DFT results

In2Ga3P5 (R3m) (-2.25% biaxial strain in the (0001) plane) was studied in GFN1-xTB (tight binding), where its volume equals 23.0 Å³/atom.
trigonal Ga2AlN3 (No. 156) (pressure: 3 GPa) was studied in GGA-PBEsol, where its change in volume equals -1.484 %.
Within mBJ, rhombohedral ordered Mg0.5Zn0.5ZrO3 (No. 146) is found to have a calculated band gap of 5.24 eV.
monoclinic ordered Cd0.6Hg0.4S0.4Te0.6 (No. 8) (+3% biaxial strain in (001), no Poisson relaxation) was studied in PBE+D3(BJ), where its energy relative to the unstrained cell equals 15.53 meV/atom and its mean in-plane stress, positive in tension equals 2.486 GPa.
Within DFT-LDA, CoNi4Si10 (R-3m) (+1.5% uniaxial strain along [0001], other dimensions held) is found to have a density of states within about 0.4 eV of the Fermi level of 0.229 states/eV per atom, an energy relative to the unstrained cell of 2.627 meV/atom and a uniaxial stress, positive in tension of 4.219 GPa.
trigonal Cu6SeS5 (No. 156) was studied in r2SCAN+SOC (remark: doubtful: it includes the strain energy of another functional's geometry), where its formation energy equals -0.28 eV/atom.
Within LAK, trigonal Au3AgIn (No. 156) is found to have a density of states within about 0.2 eV of the Fermi level of 0.298 states/eV per atom.
Within HSE, Ba2HfRuO6 (Fm-3m) (+1.5% uniaxial strain along [001]) is found to have a largest spin moment on one atom of 1.480 μB.